{"compound": "GaTaTi₂C₂", "space_group": "P6₃/mmc", "method": "DFT-r2SCAN", "density of states at the Fermi energy [per eV per atom]": 0.35}
{"compound": "IrYCaO₆", "space_group": "P3̄1c", "method": "DFT-r2SCAN", "density of states at the Fermi energy [per eV per atom]": 0.38}
{"compound": "Cr₂Hf", "space_group": "Cmcm", "method": "DFT-r2SCAN", "density of states at the Fermi energy [per eV per atom]": 0.62}
{"compound": "nickelphosphide (Ni₃P)", "method": "DFT-r2SCAN", "density of states at the Fermi energy [per eV per atom]": 0.54}
{"compound": "LaYCo3", "space_group": "Cmcm", "method": "DFT-r2SCAN", "density of states at the Fermi energy [per eV per atom]": 0.38}
{"compound": "Zn₅PdCa₆", "space_group": "Cmmm", "method": "DFT-r2SCAN", "density of states at the Fermi energy [per eV per atom]": 0.67}
{"compound": "SnIr₂La₂", "space_group": "Immm", "method": "DFT-r2SCAN", "density of states at the Fermi energy [per eV per atom]": 0.72}
{"compound": "GaRhV", "space_group": "P6̄2m", "method": "DFT-r2SCAN", "density of states at the Fermi energy [per eV per atom]": 0.21}
{"compound": "GaFeY₂C", "space_group": "P4/mmm", "method": "DFT-r2SCAN", "density of states at the Fermi energy [per eV per atom]": 0.42}
{"compound": "AlHfIr₂", "space_group": "P4/mmm", "method": "DFT-r2SCAN", "density of states at the Fermi energy [per eV per atom]": 0.24}
{"compound": "Sr8Au2Sn", "space_group": "C2/m", "method": "DFT-r2SCAN", "density of states at the Fermi energy [per eV per atom]": 0.50}
{"compound": "Al₃RhNb₂", "space_group": "P6₃/mmc", "method": "DFT-r2SCAN", "density of states at the Fermi energy [per eV per atom]": 0.61}
{"compound": "Sc4Ru7Ge6", "space_group": "Im-3m", "method": "DFT-r2SCAN", "density of states at the Fermi energy [per eV per atom]": 0.67}
{"compound": "Bi₅In₄", "space_group": "C2/m", "method": "r2SCAN+rVV10", "density of states at the Fermi energy [per eV per atom]": 0.54}
{"compound": "Ru₄VHf₅", "space_group": "P4/mmm", "method": "DFT-r2SCAN", "density of states at the Fermi energy [per eV per atom]": 0.20}
{"compound": "V₂Sc₂C₃", "space_group": "C2/m", "method": "DFT-r2SCAN", "density of states at the Fermi energy [per eV per atom]": 0.52}
{"compound": "Pt₄Eu₅", "space_group": "Pnma", "method": "DFT-r2SCAN", "density of states at the Fermi energy [per eV per atom]": 1.00}
{"compound": "NbYB₃", "space_group": "P2₁/m", "method": "DFT-r2SCAN", "density of states at the Fermi energy [per eV per atom]": 0.24}
{"compound": "La₆As₂PSe₃", "space_group": "C2/m", "method": "r2SCAN+rVV10", "density of states at the Fermi energy [per eV per atom]": 0.39}
{"compound": "Zr3AgC", "space_group": "Cmcm", "method": "DFT-r2SCAN", "density of states at the Fermi energy [per eV per atom]": 0.60}
{"compound": "NbRuRhPd", "space_group": "Pmmm", "method": "DFT-r2SCAN", "density of states at the Fermi energy [per eV per atom]": 0.67}
{"compound": "YNi2Ge", "space_group": "Pnma", "method": "DFT-r2SCAN", "density of states at the Fermi energy [per eV per atom]": 0.44}
{"compound": "Hf5NbZn4", "space_group": "P4/mmm", "method": "DFT-r2SCAN", "density of states at the Fermi energy [per eV per atom]": 0.67}
{"compound": "Ru₂Sr₆LiO₁₂", "space_group": "C2/m", "method": "DFT-r2SCAN", "density of states at the Fermi energy [per eV per atom]": 0.30}